## interstitial O in amorphous In-Ga oxide (In:Ga = 3:1), mean over sites
HISS + transition-state theory with r2SCAN prefactors results
remark: a learned potential made the glass; not checked against measurements; it may sooner change its charge at some sites; a lower hop is often missed; leaves out hops that are too fast for the theory, which lowers the mean
log10 of the lowest-barrier hop rate per second, charge -2, spare oxide ion moving on, at 100 °C: -0.5
log10 of the lowest-barrier hop rate per second, charge -2, spare oxide ion moving on, at 250 °C: 3.4
log10 of the lowest-barrier hop rate per second, charge -2, spare oxide ion moving on, at 400 °C: 5.6

## an O vacancy in amorphous In-Si oxide (In:Si = 14:1), mean over sites
HSE06 + transition-state theory with r2SCAN prefactors results
remark: a learned potential made the glass; not checked against measurements; leaves out hops that are too fast for the theory, which lowers the mean
log10(k/s⁻¹) for the lowest-barrier vacancy jump at 100 °C, q = +2: 4.3
log10(k/s⁻¹) for the lowest-barrier vacancy jump at 250 °C, q = +2: 6.7
log10(k/s⁻¹) for the lowest-barrier vacancy jump at 400 °C, q = +2: 8.0

## Cl interstitial in amorphous In-Ga-Zn-O (In:Ga:Zn = 2:1:2), site-averaged
DD-PBE0 + transition-state theory with r2SCAN prefactors results
remark: a learned potential made the glass; not checked against measurements; a lower hop is often missed; one hop doesn't show how mobile it is
log10 Γ for the lowest-barrier hop of Cl to another site, Γ in s⁻¹, q = -1, 100 °C: -5.1
log10 Γ for the lowest-barrier hop of Cl to another site, Γ in s⁻¹, q = -1, 250 °C: 0.1
log10 Γ for the lowest-barrier hop of Cl to another site, Γ in s⁻¹, q = -1, 400 °C: 3.0

## oxygen vacancy in amorphous indium–lanthanum oxide (In:La atomic ratio 5:1), site-averaged
r2SCAN + transition-state theory results
remark: a learned potential made the glass; not checked against measurements
log10(k/s⁻¹) for the lowest-barrier vacancy jump at 400 °C, q = +2: 9.6

## H-occupied O vacancy in amorphous In-Sn oxide with In:Sn = 9:1, site-averaged
r2SCAN + transition-state theory results
remark: a learned potential made the glass; not checked against measurements; in r2SCAN it would probably ionise first at most sites
base-10 logarithm of the transition-state-theory rate (per second) of the lowest-barrier H hop between metal neighbors, q = +1, 100 °C: -6.2
base-10 logarithm of the transition-state-theory rate (per second) of the lowest-barrier H hop between metal neighbors, q = +1, 250 °C: -0.7
base-10 logarithm of the transition-state-theory rate (per second) of the lowest-barrier H hop between metal neighbors, q = +1, 400 °C: 2.3

## H-occupied O vacancy in amorphous In-Ta oxide with In:Ta = 5:1, site-averaged
HSE06 + transition-state theory with r2SCAN prefactors results
remark: a learned potential made the glass; not checked against measurements; in r2SCAN it would probably ionise first at some sites
base-10 logarithm of the transition-state-theory rate (per second) of the lowest-barrier H hop between metal neighbors, q = +1, 100 °C: -2.7
base-10 logarithm of the transition-state-theory rate (per second) of the lowest-barrier H hop between metal neighbors, q = +1, 250 °C: 1.8
base-10 logarithm of the transition-state-theory rate (per second) of the lowest-barrier H hop between metal neighbors, q = +1, 400 °C: 4.4

## interstitial O2 in a-InGaZnO with In:Ga:Zn = 3:2:1, mean over sites next to voids
HSE06 (relaxed in HSE06) + transition-state theory with r2SCAN prefactors results
remark: a learned potential made the glass; not checked against measurements; it may sooner change its charge at most sites; a lower hop is often missed; one hop doesn't show how mobile it is
log10(Γ/s⁻¹) for O2 site-to-site hopping via the lowest barrier, q = 0, T = 100 °C: -13.8
log10(Γ/s⁻¹) for O2 site-to-site hopping via the lowest barrier, q = 0, T = 250 °C: -6.4
log10(Γ/s⁻¹) for O2 site-to-site hopping via the lowest barrier, q = 0, T = 400 °C: -2.3

## H interstitial in amorphous In-Sn-Zn-O (In:Sn:Zn = 4:1:1), site-averaged
HSE06 + transition-state theory with r2SCAN prefactors results
remark: a learned potential made the glass; not checked against measurements
lg(k/s⁻¹) of the lowest-barrier H⁺ hop to a different O at 100 °C, charge state +1: 6.4
lg(k/s⁻¹) of the lowest-barrier H⁺ hop to a different O at 250 °C, charge state +1: 8.2